## the reaction Mo((CH3)3CN)(N(CH3)2)* → Mo((CH3)3CN)* + N(CH3)2* on Mo(111)
harmonic transition-state theory on optB88-vdW//rev-vdW-DF2 results
remark: the same calculation in rev-vdW-DF2 missed its lab check on barriers
log10 of the forward rate constant in s⁻¹ at 200 °C: 5.3
log10 of the forward rate constant in s⁻¹ at 300 °C: 6.7
log10 of the forward rate constant in s⁻¹ at 400 °C: 7.7
lg(k_rev/s⁻¹) at 300 °C, site-normalised, unit coverages: 10.1

## CH₃NHCHCH₂(a) → CH₃NHCCH₂(a) + H(a) on the Ru(0001) facet
harmonic transition-state theory on RPBE//rev-vdW-DF2 results
log10 of the forward rate constant in s⁻¹ at 200 °C: 10.6
log10 of the forward rate constant in s⁻¹ at 300 °C: 11.1
log10 of the forward rate constant in s⁻¹ at 400 °C: 11.5
lg(k_rev/s⁻¹) at 300 °C, site-normalised, unit coverages: 7.4
reactive sticking coefficient at 300 °C (log10): -1.5